Formula  Symmetry  Functional  Electron effective mass m* [mₑ]
LaDy3S6  P21/m  DFT (r2SCAN)  0.73
Cs3Li2PbF9  P-3m1  DFT (r2SCAN)  1.60